Q: What does r2SCAN+rVV10 give for rhombohedral I1 Re1 Th1 (#166)?
A: The optical reflectivity R at 450 nm is 31 %, the optical reflectivity R at 550 nm is 38 %, the optical reflectivity R at 633 nm is 38 % and the optical reflectivity R at 650 nm is 37 %.

Q: What does r2SCAN+rVV10 give for rhombohedral Ge1 Se3 Te4 Y8 (#166)?
A: The optical reflectivity R at 450 nm is 25 %, the optical reflectivity R at 550 nm is 27 %, the optical reflectivity R at 633 nm is 30 % and the optical reflectivity R at 650 nm is 31 %.

Q: What does r²SCAN give for TaNbWRu (F-43m)?
A: The optical reflectivity R at 450 nm is 60 %, the optical reflectivity R at 550 nm is 64 %, the optical reflectivity R at 633 nm is 70 % and the optical reflectivity R at 650 nm is 71 %.

Q: What does r²SCAN give for La2Ni2Al3 (C2/m)?
A: The optical reflectivity R at 450 nm is 53 %, the optical reflectivity R at 550 nm is 54 %, the optical reflectivity R at 633 nm is 53 % and the optical reflectivity R at 650 nm is 53 %.

Task: estimate the r²SCAN result for D022 TiAl3.
Answer: optical reflectivity R at 450 nm 53 %, optical reflectivity R at 550 nm 58 %, optical reflectivity R at 633 nm 50 % and optical reflectivity R at 650 nm 50 %

Q: What does r²SCAN give for tetragonal Ca2 P2 Pd5 (#123)?
A: The optical reflectivity R at 450 nm is 57 %, the optical reflectivity R at 550 nm is 59 %, the optical reflectivity R at 633 nm is 63 % and the optical reflectivity R at 650 nm is 63 %.

Q: What does r²SCAN give for Ta3Mn2Ru (P4/mmm)?
A: The optical reflectivity R at 450 nm is 57 %, the optical reflectivity R at 550 nm is 57 %, the optical reflectivity R at 633 nm is 55 % and the optical reflectivity R at 650 nm is 55 %.

Q: What does r²SCAN give for LaCu6Ga6 (Immm)?
A: The optical reflectivity R at 450 nm is 62 %, the optical reflectivity R at 550 nm is 67 %, the optical reflectivity R at 633 nm is 64 % and the optical reflectivity R at 650 nm is 63 %.

Task: estimate the r²SCAN result for cubic Mo3 N1 Ru2 (#213).
Answer: optical reflectivity R at 450 nm 65 %, optical reflectivity R at 550 nm 66 %, optical reflectivity R at 633 nm 67 % and optical reflectivity R at 650 nm 66 %

Q: What does r²SCAN give for cubic Ir1 Pt1 Sr2 Zn6 (#225)?
A: The optical reflectivity R at 450 nm is 39 %, the optical reflectivity R at 550 nm is 34 %, the optical reflectivity R at 633 nm is 31 % and the optical reflectivity R at 650 nm is 30 %.

Q: What does r2SCAN+rVV10 give for orthorhombic Cu1 In1 Te3 Zr1 (#63)?
A: The optical reflectivity R at 450 nm is 45 %, the optical reflectivity R at 550 nm is 48 %, the optical reflectivity R at 633 nm is 49 % and the optical reflectivity R at 650 nm is 49 %.

Q: What does r²SCAN give for cubic In1 Pd1 Rh1 Zn1 (#216)?
A: The optical reflectivity R at 450 nm is 41 %, the optical reflectivity R at 550 nm is 52 %, the optical reflectivity R at 633 nm is 56 % and the optical reflectivity R at 650 nm is 55 %.

Task: estimate the r²SCAN result for LuFe6Ge6 (P6/mmm).
Answer: optical reflectivity R at 450 nm 46 %, optical reflectivity R at 550 nm 50 %, optical reflectivity R at 633 nm 52 % and optical reflectivity R at 650 nm 52 %

Q: What does r²SCAN give for rhombohedral Hf6 N1 O1 (#148)?
A: The optical reflectivity R at 450 nm is 47 %, the optical reflectivity R at 550 nm is 47 %, the optical reflectivity R at 633 nm is 49 % and the optical reflectivity R at 650 nm is 50 %.

Q: What does r²SCAN give for orthorhombic Al1 Ir2 La2 (#64)?
A: The optical reflectivity R at 450 nm is 52 %, the optical reflectivity R at 550 nm is 49 %, the optical reflectivity R at 633 nm is 49 % and the optical reflectivity R at 650 nm is 50 %.

Task: estimate the r²SCAN result for tetragonal Co9 Mn1 Ta2 (#123).
Answer: optical reflectivity R at 450 nm 61 %, optical reflectivity R at 550 nm 58 %, optical reflectivity R at 633 nm 59 % and optical reflectivity R at 650 nm 59 %